revPBE0 predicts that yttrium scandium aluminum nitride (Y3Sc2AlN6) (space group P3m1, trigonal) has a computed Eg (direct) of 2.498 eV.